Computed values

According to transition-state theory on ωB97M-V//r2SCAN+rVV10, the reaction [C6H5S]* + HfCl4 → Cl* + [C6H5S]HfCl3 at a full inhibitor layer of benzenethiol (bound by PhSH + OH* → C6H5S* + H2O; 4.2 per nm²) on amorphous HfO2 with 6.7 OH/nm² (1.19 nm² slab cell, gas phase at 10 Pa) (remark: not checked against measurements; one patch of a glass that a learned potential made; other bonds change too; with estimated vibrations) has a Arrhenius activation energy of the reaction from the adsorbed state (250 °C) of 0.79 eV, a log10 of the rate constant of the reaction from the adsorbed state in s⁻¹ (250 °C) of 5.5 and a log10 of the reaction probability per collision (250 °C) of -5.7.
At the HSE06 level, a nitrogen–carbon defect pair (NO–CO) in corundum (alumina) (charge +2, spin 1/2, about C1 symmetry, nucleus: O with 1 C at 1.49 Å and 3 Al at 1.87 to 2.09 Å, 1.49 Å from the atom with the most spin) shows a net p spin on the atom (in its PAW sphere) of 0.033 electrons.
According to r2SCAN-D4//ωB97X-D3(BJ), the reaction Si(OH)3(g) → Si(OH)2(g) + OH(g) (remark: not checked against measurements) has a bond dissociation energy at 0 K of 3.60 eV.
According to rev-vdW-DF2, H loss from adsorbed MoO2(NH3)Cl to give MoO2(NH2)Cl* and H* on β-Mo2N(001) with Mo/N termination (remark: this method puts whole depositions too far uphill) has a reaction energy (each species adsorbed separately) of -1.11 eV.
According to r2SCAN-D4//ωB97X-D3(BJ), ion-pair production in the gas phase (e + GeClBr2 → GeClBr⁺ + Br⁻ + e) (remark: not checked against measurements) has a thermochemical threshold energy at 0 K of 8.07 eV.
According to B3LYP-D4/C-PCM with no outer waters, [Ag(C2H4NO2)(H2O)3](aq) (distorted seesaw, singlet, ligand bound by 1 amine N; ligand, in any protonation state: glycinate) has a bond length from Ag to the ligand's amine N of 2.198 Å, a shortest bond length from Ag to water of 2.254 Å and a longest bond length from Ag to water of 2.786 Å.
At the ωB97M-V//ωB97X-D3(BJ) level, the gas-phase dissociative electron attachment e⁻ + W(NtBu)(NMe2) → W(NMe2)⁻ + NtBu (remark: not checked against measurements; a ground state's spin is unsure) shows a thermochemical threshold energy at 0 K of 4.70 eV.
According to r2SCAN+rVV10, the clean GaAs(110) surface with an adsorbed Cu_6 cluster (lowest-energy flat-lying configuration) (remark: the flat form isn't level) has a shortest Cu-Cu distance within the cluster of 2.26 Å, a shortest distance to a surface As atom of 2.25 Å, a net Bader charge on the cluster of 0.11 e, a net Hirshfeld spin moment on the cluster of 0.0 μB and an adhesion energy against the free cluster frozen in this shape (positive if bound) of 8.49 eV.
At the r2SCAN+rVV10 level, one H2O molecule on free-standing monolayer h-BN with a ten-atom hole (two fused rings) whose 8 rim atoms each carry one H (the relaxed defect's two sides differ, and one is called the upper) (remark: r2SCAN+rVV10 missed its lab check on the few such cases measured; the molecule can also react with the sheet; only a gas that has settled in a well meets a barrier) shows an energy relative to the free gas (at the transition state for passing through) of -0.279 eV.
According to PBEsol ΔSCF on r2SCAN geometries, an oxygen–arsenic defect pair (OC–AsSi) in 4H-silicon carbide in P63mc, no. 186 (4H polytype, charge +1, on the C site with 4 Si at 1.88 to 1.90 Å and the Si site with 4 C at 1.88 to 1.89 Å, atom: As with 3 C at 1.95 to 1.97 Å, part of the defect) (remark: such values missed their lab check) has a core-level As 3d binding-energy shift (relative to As on Si's site at charge +1) of -1.49 eV.
According to LC-ωPBE, a near-interface Si dangling bond with three O neighbours in SiO2/Si(001) (model 2) (2.6 Å into the amorphous SiO2 from interface 1, total charge 0, reaction: Si• + NH3 → Si-NH2 + H) (remark: one path at one site in one model; the released atom ends up bonded, not free; an end point may not be fully relaxed; a higher saddle may be missing; more than one step, with one saddle converged; not checked against measurements) has a forward barrier of 0.45 eV.
At the r2SCAN+rVV10 level, the reaction Ru(dmbd)(CO)3 → Ru(CO)3* + dmbd* (Ru(dmbd)(CO)3 = tricarbonyl(2,3-dimethylbutadiene)ruthenium) at a full inhibitor layer of butanal (bound by butanal → C4H7O* + ½ H2; 5.6 per nm²), less one molecule per cell, on clean (100)-oriented TiN surface (lateral cell area: 1.78 nm²) (remark: not checked against measurements; from a constrained structure, not a true saddle; its electronic state is in doubt; the inhibitors move aside, over an unknown barrier) shows an activation barrier (from the adsorbed state) of 4.20 eV.
At the LAK level, La11Ni4In9 in Cmmm (r2SCAN structure, axes c < a < b) shows a mean Fermi velocity of 3.37 ×10⁵ m/s.
At the rev-vdW-DF2 on r2SCAN+rVV10 geometries level, single Cs atom on freestanding monolayer h-BN with one N vacancy (remark: not checked against measurements; assumes that the spin changes freely) shows a barrier to pass through the sheet from where it lands (from above) of 10.08 eV and a barrier to pass through the sheet from where it lands (from below) of 10.08 eV.
According to ωB97M-V//ωB97X-D3(BJ), gaseous In(SH) (name: (sulfanyl)indium) has a In 5p share of the extra electron's orbital in the relaxed anion of 97 % and a root-mean-square radius of the extra electron's orbital in the relaxed anion of 2.7 Å.
According to r2SCAN+rVV10, a short-circuited WSi2(001)/Hf0.5Zr0.5O2(001)/WSi2(001) capacitor with a ferroelectric Pca2_1 film and Si-terminated electrodes (8 cation planes thick, ordered alloy, tetragonal WSi2 strained to fit the film, abrupt single-domain model, polarization counted from cubic fluorite, at the interface that the polarization points toward) (remark: not checked against measurements; the film reconstructed here) has a distance from the film's outermost cations to the electrode's first plane of 2.31 Å, a buckling of the electrode's first plane of 0.05 Å, a Bader charge of the nearer half of the electrode of -0.24 e/nm², a mean Bader charge of the film's outermost O of -1.41 e and a greatest height of the film's O beyond its outermost cations of 0.64 Å.